## amorphous RuO$_2$ film on Ru(0001) bearing 3.8 OH/nm² (model of the native oxide on Ru), reaction Ru(tmm)(CO)3 → Ru(CO)3* + tmm* (Ru(tmm)(CO)3 = tricarbonyl(trimethylenemethane)ruthenium), 1.57 nm² supercell, gas pressure 10 Pa
transition-state theory on rev-vdW-DF2//r²SCAN+rVV10 results
remark: this method missed its lab check on sticking probabilities; includes a change of the surface's moments; its electronic state is in doubt; one patch of a glass that a learned potential made; the adsorbed molecule has a nearly broken bond; with estimated vibrations
log10[k(250 °C)/s⁻¹] for the adsorbed precursor state reacting: -2.1

## isolated system of one neutral arsenic atom and one neutral tellurium atom, most stable electronic state found within the spin-unrestricted approach
scalar-relativistic r²SCAN results
N$_α$ − N$_β$ at R = 0.3 Å: 1
N$_α$ − N$_β$ at R = 0.35 Å: 1
N$_α$ − N$_β$ at R = 0.45 Å: 5
N$_α$ − N$_β$ at R = 0.5 Å: 3
N$_α$ − N$_β$ at R = 0.6 Å: 3
N$_α$ − N$_β$ at R = 0.7 Å: 3

## 4-layer stack of BN in Ab Bc Cb Bc stacking, stacking written from the bottom layer up, anion sites capitalized
rev-vdW-DF2 with spin-orbit coupling results
remark: not checked against measurements
mean on-site electrostatic potential of layer 2 with respect to that of layer 1 (layers labeled from the bottom): 160.8 mV
mean on-site electrostatic potential of layer 3 with respect to that of layer 2 (layers labeled from the bottom): 4.5 mV
mean on-site electrostatic potential of layer 4 with respect to that of layer 3 (layers labeled from the bottom): -28.2 mV

## AlN (wurtzite, overall cation-site occupancy: Mg 25%, Zr 25%, dopants in full columns along c), Al$_{24}$Mg$_{12}$Zr$_{12}$N$_{48}$ supercell, zero stress
r²SCAN+rVV10 results
effective coordination number (ECN) of N: 3.8
d$_{mean}$(N), bond length: 1.976 Å

## dipolar dissociation (DD) channel e⁻ + NbF$_4$(NCO) → [NCO]⁻ + [NbF$_4$]⁺ + e⁻ (gas phase)
PBE0-D3(BJ)//ωB97X-D3(BJ) results
remark: not checked against measurements
thermodynamic threshold energy at 0 K: 8.60 eV

## a-SiO$_2$ (4.1 OH/nm²), reaction [C4H10O3P]* + Mo(CO)6 → [C4H10O3P]Mo(CO)5* + CO at a full inhibitor layer of butylphosphonic acid (bound by BuPO3H2 + OH* → PC4H10O3* + H2O; 3.4 per nm²), 1.45 nm² of surface per supercell
rev-vdW-DF2//r²SCAN+rVV10 results
remark: not checked against measurements; an unconfirmed saddle; one patch of a glass that a learned potential made; the slab has a lower form
apparent activation energy relative to the separated reactants: 0.84 eV
transition-state energy relative to the adsorbed state: 1.49 eV

## α-AlF$_3$(01$\bar{1}$2) at its fivefold-coordinated site, reaction Al* + 3 F* + N2H4(g) → Al vacancy + AlF3(N2H4)(g) at a top Al atom (originally bonded to 5 F), periodic surface cell, 1.92 nm² in area
RPBE//r²SCAN+rVV10 results
remark: not checked against measurements
overall ΔE per removed atom: 1.78 eV

## the gas-phase dissociation Te(NMe2) → Te + NMe2
CCSD(T)//ωB97X-D3(BJ) results
remark: not checked against measurements
bond strength (BDE, 0 K): 1.85 eV

## substitutional S at a site 4.4 Å below the Mo(110) surface
BEEF-vdW on rescaled rev-vdW-DF2 geometries results
remark: the same calculation in rev-vdW-DF2 missed its lab check on pure metals
S-for-Mo substitutional energy with μ(S) = E(H$_2$S, gas) − E(H$_2$, gas) and μ(Mo) = E(solid Mo) per atom: 1.30 eV

## bare W(110) slab, Cl atom (in Cl3Hf; bonded to Hf, and to W of the surface; one of 2 alike) of the adsorbed product of the step HfCl4 → HfCl3* + Cl*, adsorbate coverage of 0.88 per nm²
r²SCAN on r²SCAN+rVV10 geometries results
remark: the product may have lower forms
ground-state q$_{Bader}$(Cl): -0.65 e
Bader charge on core-ionised Cl, counting the hole's positive charge: -0.08 e
number of electrons gained by the adsorbate on core-hole formation from Bader analysis, which overestimates the charge transfer: 0.65
range (max − min) of Cl 2p3/2 shifts over like atoms in the initial-state approximation: 0.18 eV

## ZnF$_2$(110) + 1 ZnF$_2$ unit, reaction Zn* + 2 F* + 2 Hhfac(g) → Zn(hfac)2(g) + 2 HF(g) at the added Zn atom (originally bonded to 5 F), periodic surface cell, 1.65 nm² in area
rev-vdW-DF2//r²SCAN+rVV10 results
remark: r2SCAN+rVV10 missed its lab check on which materials etch; a structure isn't fully relaxed
overall ΔE per removed atom: 0.78 eV

## hexagonal lanthanum sesquioxide, N$_\text{O}$ defect, at the 1a Wyckoff position with 6 La + 6 O neighbours, average distance 2.94 Å
DFT (r2SCAN) results
remark: this charge state isn't settled
Q$_{Bader}$(N), q = +3: -0.17 e
Q$_{Bader}$(N), q = +2: -0.60 e
Q$_{Bader}$(N), q = 0: -1.37 e
Q$_{Bader}$(N), q = -1: -1.82 e

## underdense amorphous InGaZnO$_4$ of density 4.75 g/cm³, O atom (bonded to 2 In, 1 Ga and 1 Zn; 3.13 Å from the defect) at an O vacancy (charge 0; the missing O was bonded to 3 In; nearest metals In at 1.7 Å, In at 1.9 Å, In at 2.0 Å, Zn at 3.1 Å and Zn at 3.4 Å)
LAK on r²SCAN geometries results
remark: such values missed their lab check; a learned potential made the glass; the sign means little, as η is near 1
¹⁷O quadrupolar coupling constant C_Q: 1.85 MHz

## EtSH adsorbed on a free monolayer of MoS2, molecular adsorption, coverage 0.72 nm⁻²
r²SCAN+rVV10 results
deformation energy of the substrate: 0.00 eV
E(adsorbate in adsorbed geometry) − E(relaxed free adsorbate): 0.00 eV
interaction energy of the deformed adsorbate and surface: -0.33 eV
non-local dispersion part of the adsorption energy: -0.23 eV

## amorphous indium-gallium oxide (3:1 In:Ga), In atom (bonded to 5 O at 2.06 to 2.19 Å), pristine, quenched model 2
LAK on r²SCAN geometries results
remark: such values missed their lab check, which had only other elements; a learned potential made the glass
¹¹⁵In nuclear quadrupole coupling constant (C_Q): 196 MHz

## Ge(100)-(2×1), with one H on each dimer atom, reaction Ge-H* + BCl3 → Ge-BCl2* + HCl, 1.28 nm² cell, gas at 10 Pa
transition-state theory on rev-vdW-DF2//r²SCAN+rVV10 results
remark: this method missed its lab check on sticking probabilities; with estimated vibrations
log10 of the site-normalised net rate (s⁻¹) at 150 °C, parallel reactions not considered: -12.2
log10 of the site-normalised net rate (s⁻¹) at 250 °C, parallel reactions not considered: -9.8
log10 of the site-normalised net rate (s⁻¹) at 350 °C, parallel reactions not considered: -8.1
log10 of the site-normalised net rate (s⁻¹) at 450 °C, parallel reactions not considered: -6.9

## the reaction CpH* → (Cp)* + H* on Si-terminated CoSi2(111)
harmonic transition-state theory on rev-vdW-DF2 results
remark: this method missed its lab check on barriers
log10 k$_{fwd}$ (s⁻¹) at 200 °C: 5.6
log10 k$_{fwd}$ (s⁻¹) at 300 °C: 7.3
log10 k$_{fwd}$ (s⁻¹) at 400 °C: 8.5
log10 of the backward rate constant in site⁻¹ s⁻¹ at 300 °C and unit coverages: 6.3
log10 of the fraction of gas-phase collisions with the surface that lead to reaction at 300 °C: -2.4

## monoclinic hafnium(IV) oxide [P2$_1$/c, monoclinic], S$_\text{O}$ defect, O site in a shell of 3 Hf, mean radius 2.08 Å, charge states +6 and +5 with net moments of 0 μB and 1 μB respectively, the +6 state being metastable
DD-r²SCAN results
remark: it has rearranged away from the named sites; the same atoms are lower as another defect; one charge is never the lowest (negative U); an unsure charge correction; such values missed their lab check
classical (Franck-Condon) emission energy for radiative electron capture at charge +6: 2.37 eV

## SiH3Cl adsorbed on Si-terminated TaSi2(10-12)
optB88-vdW//rev-vdW-DF2 results
remark: the same calculation in rev-vdW-DF2 missed its lab check on binding energies
G$_{ads}$ (harmonic), 10 Pa, 200 °C: 0.42 eV
G$_{ads}$ (harmonic), 10 Pa, 300 °C: 0.67 eV
G$_{ads}$ (harmonic), 10 Pa, 400 °C: 0.92 eV

## amorphous Si$_{28}$B$_6$P$_4$O$_{75}$ (BPSG, 3 B : 2 P : 14 Si), reaction P-O + HF → P-F + H-O of one molecule with one P-O bond, for cleavage of one typical 1.57 Å bond between the P under attack (bound to 4 O) and the departing O (bound to 1 P and 1 Si, bond angle 134°)
r²SCAN+rVV10 results
remark: this method missed its lab check on reaction energies; the glass is a bond-switching model
Gibbs free energy of reaction at 25 °C with each gas at 1 bar: 0.25 eV
Gibbs free energy of reaction at 400 °C with each gas at 1 bar: 0.80 eV
Gibbs free energy of reaction at 900 °C with each gas at 1 bar: 1.52 eV

## gas-phase dissociative electron attachment e⁻ + PH2(NEtMe) → PH2 + NEtMe⁻
B2GP-PLYP-D3(BJ)//ωB97X-D3(BJ) results
remark: not checked against measurements
thermodynamic threshold energy at 0 K: 2.16 eV

## the gas-phase reaction [AlH2Et]2 → 2 AlH2Et
a collision-limit estimate on r²SCAN-D4//PBE0-D3(BJ) results
remark: not checked against measurements
log10 of the upper-bound first-order rate constant (s⁻¹) in the high-pressure limit at 200 °C: 2.1
log10 of the upper-bound first-order rate constant (s⁻¹) in the high-pressure limit at 300 °C: 5.2
log10 of the upper-bound first-order rate constant (s⁻¹) in the high-pressure limit at 400 °C: 7.4

## isolated system of one neutral arsenic atom and one neutral bromine atom, lowest electronic state obtained, classical binary collision, repulsive part of the potential only, energy in the centre-of-mass frame
scalar-relativistic r²SCAN results
remark: not checked against measurements
momentum-transfer cross section at 100 eV: 4.23 Å²
momentum-transfer cross section at 300 eV: 2.57 Å²
momentum-transfer cross section at 1000 eV: 1.41 Å²
momentum-transfer cross section at 3000 eV: 0.737 Å²

## second intermediate in the aqueous cleavage of the Si-O bond of Si(OH)3-OH by HF with H3PO4, 3 further explicit waters, etchant at 1 mol/L, its parts already together, associative path; at this point: adduct
B3LYP-D4/C-PCM results
r(Si–O_leaving): 1.872 Å
silicon–fluorine distance in the new bond: 1.694 Å
angle between the newly bound group and the leaving group at the reaction center: 179 degrees